cuprite (Cu2O), +4.5% isotropic strain within the (001) plane by PBEsol (remark: doubtful) => direction-averaged in-plane stress σip (positive for tension) 1.914 GPa
LiNbO3-type TiFeO3, +0.75% isotropic strain within the (0001) plane by LDA => computed band gap Eg 0.00 eV
CaCl2-type CaBr2 in Pnnm by PBEsol => average electron effective mass 0.79 m_e
tetragonal LaCuHf2O6 in No. 123 by r2SCAN+D3(BJ) => computed band gap Eg 1.24 eV
orthorhombic Sr2BiTaO6 in No. 38 by PBEsol => cell volume per atom 16.6 Å³/atom
tetragonal Sr4Bi2O in No. 139 by SevenNet-0 (machine-learned potential) => cell volume per atom 32.2 Å³/atom
rhombohedral Zr2NO in No. 166, P = 10 GPa by PBEsol => cell volume per atom 11.4 Å³/atom
trigonal Co3NiSiPb in No. 156 by PBE => D(E) averaged from about 0.2 eV below to about 0.2 eV above EF 1.166 states/eV per atom, spin polarization near EF -44.35 %, largest atomic spin magnetic moment 0.891 μB